FePt3 intermetallic (Pmmn) by r2SCAN → Pt–Pt nearest-neighbor distance 2.72 Å, minimum Fe–Pt interatomic distance 2.74 Å
HoInSe2 (R-3m) by r2SCAN+rVV10 shifted to the HSE06 gap (remark: 4f levels left out) → theoretical onset–gap separation (E_onset − E_gap) 1.05 eV, direct absorption onset at α = 10 μm⁻¹ 2.70 eV, direct contribution to the absorption coefficient at 589 nm 0.23 per μm, photovoltaic efficiency limit of a 0.5 μm film from direct optical transitions 8.3 %
YbCoGeH (P4/nmm) by HSE06 → theoretical VBM–CBM gap 0.00 eV
Cu2MnS3 (Fdd2) by r2SCAN → modulus of rigidity (G) 18.7 GPa, Young's modulus 52.0 GPa, Poisson's ratio ν 0.39, density 4.23 g/cc, bulk modulus (K) 76.8 GPa, universal anisotropy factor AU 1.0